First-principles data

According to r²SCAN, an O atom (bonded to 2 Ga and 1 Zn; to 2 Ga and 2 Zn without the defect; 2.82 Å from the defect) at an O vacancy (charge +2; the missing O was bonded to 2 Ga and 1 Zn; nearest metals Ga at 2.5 Å, Zn at 2.7 Å, Ga at 2.7 Å, Ga at 2.9 Å and Ga at 3.1 Å) in amorphous In-Ga-Zn oxide (In:Ga:Zn = 1:2:1) (remark: such values missed their lab check; a learned potential made the glass) has a ¹⁷O quadrupolar coupling constant C_Q of 2.02 MHz and an electric-field-gradient (EFG) asymmetry η of 0.55. According to LAK on r2SCAN geometries, an O atom (bonded to 2 Ga and 1 Zn; 3.25 Å from the defect) at interstitial H (charge -1; as a hydroxyl; nearest metals Ga at 2.3 Å, Ga at 2.3 Å, Zn at 3.0 Å, Ga at 3.0 Å and Ga at 3.1 Å) in amorphous Ga-Zn-O with Ga:Zn = 5:1 (remark: such values missed their lab check; a learned potential made the glass; the structure isn't a minimum in HSE06; metals trap two of the electrons) has a ¹⁷O quadrupolar coupling constant C_Q of 5.23 MHz. According to r²SCAN, an O atom (bonded to 2 In and 2 Zn; 2.97 Å from the defect) at an O vacancy holding two H (charge +2; as one H on metal and a hydroxyl; the missing O was bonded to 1 In, 1 Ga and 2 Zn; nearest metals Ga at 1.9 Å, Zn at 2.0 Å, In at 2.6 Å, Ga at 3.3 Å and Zn at 3.5 Å) in amorphous multicomponent oxide with In, Ga and Zn cations in a mole ratio of 1:1:4 (remark: such values missed their lab check; a learned potential made the glass; the structure isn't a minimum in HSE06) has a ¹⁷O quadrupolar coupling constant C_Q of 1.94 MHz and an electric-field-gradient (EFG) asymmetry η of 0.88. At the LAK on r2SCAN geometries level, an O atom (bonded to 4 In; 3.02 Å from the defect) at interstitial H (charge -1; as H on metal; nearest metals In at 1.7 Å, Zn at 2.2 Å, Ga at 3.0 Å, In at 3.1 Å and In at 3.5 Å) in amorphous multicomponent oxide with In, Ga and Zn cations in a mole ratio of 10:1:1 (remark: such values missed their lab check; a learned potential made the glass; usually not the lowest form at this charge; includes a lasting rearrangement of the glass) shows a ¹⁷O quadrupolar coupling constant C_Q of -2.96 MHz. According to HSE06 on r2SCAN geometries, an O atom (bonded to 1 Ga and 2 Zn; 3.99 Å from the defect) at interstitial H (charge +1; as a hydroxyl; nearest metals Ga at 2.3 Å, In at 2.8 Å, Ga at 3.0 Å, Zn at 3.1 Å and Ga at 3.2 Å) in amorphous multicomponent oxide with In, Ga and Zn cations in a mole ratio of 1:4:1 (remark: such values missed their lab check; a learned potential made the glass; includes a lasting rearrangement of the glass) has a ¹⁷O quadrupolar coupling constant C_Q of 4.43 MHz. At the r²SCAN level, an O atom (bonded to 2 In and 1 Ga; to 3 In and 1 Ga without the defect; 3.46 Å from the defect) at an O vacancy holding one H (charge -1; as H on metal; the missing O was bonded to 2 In and 1 Ga; nearest metals Ga at 1.5 Å, In at 2.0 Å, In at 2.6 Å, In at 3.2 Å and Ga at 3.2 Å) in amorphous In-Ga oxide (In:Ga = 2:1) (remark: such values missed their lab check; a learned potential made the glass; it may ionize in a larger cell; metals trap two of the electrons, and in HSE06 such forms are almost never as stable as charge +1) shows a ¹⁷O quadrupolar coupling constant C_Q of 3.63 MHz and an electric-field-gradient (EFG) asymmetry η of 0.45. According to HSE06 on r2SCAN geometries, an O atom (bonded to 3 Ga; 1.54 Å from the defect) at an O vacancy (charge +2; the missing O was bonded to 2 Ga; nearest metals Ga at 1.6 Å, Ga at 2.7 Å, Zn at 2.8 Å, Ga at 3.1 Å and In at 3.5 Å) in amorphous In-Ga-Zn oxide (In:Ga:Zn = 1:3:2) (remark: such values missed their lab check; a learned potential made the glass; includes a lasting rearrangement of the glass) has a ¹⁷O quadrupolar coupling constant C_Q of 6.00 MHz. According to HSE06 on r2SCAN geometries, an O atom (bonded to 1 In, 1 Ga and 1 Zn; 3.14 Å from the defect) at interstitial H (charge +1; as a hydroxyl; nearest metals Ga at 2.5 Å, In at 2.7 Å, Zn at 2.7 Å, Zn at 2.7 Å and Zn at 2.9 Å) in amorphous In-Ga-Zn oxide (In:Ga:Zn = 1:1:2) (remark: such values missed their lab check; a learned potential made the glass) has a ¹⁷O quadrupolar coupling constant C_Q of 5.34 MHz. At the HSE06 on r2SCAN geometries level, an O atom (bonded to 4 In; 2.25 Å from the defect) at interstitial H (charge -1; as H on metal; nearest metals In at 1.8 Å, In at 2.1 Å, In at 2.8 Å, Ga at 3.1 Å and In at 3.2 Å) in amorphous multicomponent oxide with In, Ga and Zn cations in a mole ratio of 2:1:1 (remark: such values missed their lab check; a learned potential made the glass; usually not the lowest form at this charge) shows a ¹⁷O quadrupolar coupling constant C_Q of 2.32 MHz. At the LAK on r2SCAN geometries level, an O atom (bonded to 1 In, 1 Ga and 2 Zn; 2.85 Å from the defect) at an O vacancy holding one H (charge +1; as H on metal; the missing O was bonded to 2 In and 1 Ga; nearest metals In at 2.1 Å, In at 2.3 Å, Ga at 2.7 Å, Zn at 3.0 Å and Ga at 3.2 Å) in amorphous multicomponent oxide with In, Ga and Zn cations in a mole ratio of 2:1:3 (remark: such values missed their lab check; a learned potential made the glass; includes a lasting rearrangement of the glass; the sign means little, as η is near 1) shows a ¹⁷O quadrupolar coupling constant C_Q of 2.01 MHz. At the HSE06 on r2SCAN geometries level, an O atom (bonded to 2 Ga and 1 Zn; 3.62 Å from the defect) at interstitial H (charge +1; as a hydroxyl; nearest metals Ga at 2.3 Å, Zn at 2.5 Å, Zn at 2.5 Å, Ga at 2.9 Å and Ga at 3.1 Å) in amorphous Ga-Zn-O with Ga:Zn = 2:1 (remark: such values missed their lab check; a learned potential made the glass) shows a ¹⁷O quadrupolar coupling constant C_Q of 4.85 MHz. At the LAK on r2SCAN geometries level, an O atom (bonded to 1 In and 2 Ga; 3.97 Å from the defect) at an O vacancy holding one H (charge +1; as H on metal; the missing O was bonded to 1 In, 1 Ga and 2 Zn; nearest metals Zn at 1.9 Å, Zn at 2.0 Å, Ga at 2.1 Å, In at 2.4 Å and In at 3.3 Å) in amorphous multicomponent oxide with In, Ga and Zn cations in a mole ratio of 2:3:1 (remark: such values missed their lab check; a learned potential made the glass) shows a ¹⁷O quadrupolar coupling constant C_Q of 4.39 MHz.